crystal & method & remark & segregation energy from its most stable site in bulk Cu (negative if bound) [eV] \\
\hline
Cl transport along the Σ11 (332)/[1-10] symmetric tilt grain boundary in face-centred cubic Cu & r2SCAN meta-GGA & this method missed its lab check & -0.96 \\